DFT results

Nb8Al2C3N3 (P-3m1) (uniaxially strained by +2.25% along [0001]) was studied in PBE, where its unit-cell edge length a equals 3.102 Å, its lattice constant c equals 24.92 Å, its theoretical density equals 7.002 g cm⁻³, its mean nearest-neighbor separation equals 2.277 Å, its shortest Nb nearest-neighbour distance equals 2.146 Å and its longest Nb–X distance (X = first-shell neighbor) equals 2.275 Å.